Calculated properties

When C11H13N3O3 [P21, No. 4] is calculated with r2SCAN+rVV10 shifted to the HSE06 gap, the onset of direct absorption at 1 per μm is 4.02 eV, the theoretical onset above band gap is 0.19 eV, the onset of direct absorption at 10 per μm is 4.02 eV, the direct absorption at 589 nm is 0.00 per μm and the efficiency of an ideal solar cell 0.5 μm thick by direct absorption is 0.0 %.
When Ag3Cl6Gd [C2, No. 5] is calculated with r2SCAN+rVV10 shifted to the HSE06 gap, the onset of direct absorption at 1 per μm is 3.97 eV, the theoretical onset above band gap is 0.17 eV, the onset of direct absorption at 10 per μm is 5.51 eV, the direct absorption at 589 nm is 0.00 per μm and the efficiency of an ideal solar cell 0.5 μm thick by direct absorption is 0.0 %.
We ran r2SCAN+rVV10 shifted to the HSE06 gap on H2KNO3Se [P21/c, No. 14] and found that its onset of direct absorption at 1 per μm is 6.33 eV, its theoretical onset above band gap is 0.41 eV, its onset of direct absorption at 10 per μm is 6.99 eV, its direct absorption at 589 nm is 0.00 per μm and its efficiency of an ideal solar cell 0.5 μm thick by direct absorption is 0.0 %.
We ran r2SCAN+rVV10 shifted to the HSE06 gap on AcCl4Na [I41/amd, No. 141] and found that its onset of direct absorption at 1 per μm is 6.43 eV, its theoretical onset above band gap is 0.59 eV, its onset of direct absorption at 10 per μm is 6.92 eV, its direct absorption at 589 nm is 0.00 per μm and its efficiency of an ideal solar cell 0.5 μm thick by direct absorption is 0.0 %.